Computed values

Calculations on monoclinic Ti2Cd2P3Cl3 in C2/m, monoclinic with PET-OMat-S+D3(BJ) (machine-learned potential) yield a cell volume per atom of 20.5 Å^3/atom.
Calculations on Mn2Fe2CoNi3 in P4mm (-1.5% biaxial strain in the (001) plane) with PBEsol yield a cell volume per atom of 10.3 Å^3/atom.